According to r2SCAN, tetragonal Na$_{2}$PdH$_{2}$ (I4/mmm) has a ρ$_{calc}$ of 3.63 g/cm3, a formation energy ΔE$_{cp}$ relative to the most competing phases of -37 meV per atom, a cohesive energy of 2.51 eV atom⁻¹ and a density of states at the Fermi level of 0.07 per eV per atom.
At the r2SCAN level, tetragonal Y$_{3}$S$_{4}$ (I4/mmm) shows a formation energy of -2.4 eV atom⁻¹.